Simulation summary

[AM05] GaB₂N₂P [I4̄m2, no. 119]: hole effective mass (harmonic mean over directions) = 0.329 m0